Simulation summary

CaYZn10 (Pmmm) by r²SCAN => average Bader volume of Ca 14.2 Å^3, average Bader volume of Y 16.6 Å^3, average Bader volume of Zn 17.0 Å^3
Ag4MgBa2Ge3 (P-4m2, #115) by r²SCAN => average Bader volume of Ba 26.6 Å^3, average Bader volume of Mg 8.6 Å^3, average Bader volume of Ag 25.1 Å^3, average Bader volume of Ge 24.5 Å^3
La6As2Te3S (C2/m, #12) by r2SCAN+rVV10 => average Bader volume of La 23.9 Å^3, average Bader volume of As 35.1 Å^3, average Bader volume of Te 42.1 Å^3, average Bader volume of S 29.8 Å^3
Na2CaRuCl8 (P2/m) by r2SCAN+rVV10 => average Bader volume of Na 9.2 Å^3, average Bader volume of Ca 13.6 Å^3, average Bader volume of Ru 12.6 Å^3, average Bader volume of Cl 31.6 Å^3
Ag4HfTe4 (I-42m) by r2SCAN+rVV10 => average Bader volume of Ag 24.4 Å^3, average Bader volume of Hf 16.3 Å^3, average Bader volume of Te 38.2 Å^3
ZnLa6N2 (I4/mmm, #139) by r2SCAN+rVV10 => average Bader volume of La 29.0 Å^3, average Bader volume of Zn 31.6 Å^3, average Bader volume of N 14.9 Å^3
Mg4PtSn3 (P4/mmm) by r²SCAN => average Bader volume of Mg 7.1 Å^3, average Bader volume of Pt 32.1 Å^3, average Bader volume of Sn 36.8 Å^3
Y3Rh (Cmcm) by r²SCAN => average Bader volume of Y 24.1 Å^3, average Bader volume of Rh 37.2 Å^3
Pt5YSi (P4/mmm, #123) by r²SCAN => average Bader volume of Y 12.1 Å^3, average Bader volume of Pt 19.1 Å^3, average Bader volume of Si 7.8 Å^3
CoCs2TeO6 (C2/m, #12) by r2SCAN+U => average Bader volume of Cs 35.8 Å^3, average Bader volume of Co 7.1 Å^3, average Bader volume of Te 9.2 Å^3, average Bader volume of O 16.0 Å^3
SnPdTe (Pca21, #29) by r²SCAN => average Bader volume of Pd 20.3 Å^3, average Bader volume of Sn 22.3 Å^3, average Bader volume of Te 28.3 Å^3
AlCu4Ce (Cmmm, #65) by r²SCAN => average Bader volume of Ce 20.3 Å^3, average Bader volume of Cu 15.8 Å^3, average Bader volume of Al 10.8 Å^3
C11H10AgF3N6O3S (P-1, #2) by r2SCAN+rVV10 => average Bader volume of F 15.2 Å^3
BaY3F11 (Pmma) by r²SCAN => average Bader volume of Ba 25.8 Å^3, average Bader volume of Y 12.6 Å^3, average Bader volume of F 18.3 Å^3
InYSr (P4/nmm, #129) by r²SCAN => average Bader volume of Sr 25.8 Å^3, average Bader volume of Y 21.4 Å^3, average Bader volume of In 61.1 Å^3
PtY2Si3 (Imm2, #44) by r²SCAN => average Bader volume of Y 15.3 Å^3, average Bader volume of Pt 27.6 Å^3, average Bader volume of Si 19.5 Å^3